Calculated properties

compound  space group  case  method  remark  transition level above valence band (+2/+1) [eV]  transition level below conduction band (+2/+1) [eV]  transition level above valence band (+1/0) [eV]  transition level below conduction band (+1/0) [eV]
RbTmP4O12  P21/c  thulium-on-rubidium antisite  HSE06 hybrid DFT  further charges may be stable; 4f levels left out  5.65  1.93  6.81  0.77